Formula  Space group  Functional  Average DOS within approximately ±0.2 eV of the Fermi level [states/eV per atom]
PtCu₂Al₂  R3m  DFT (r2SCAN)  0.373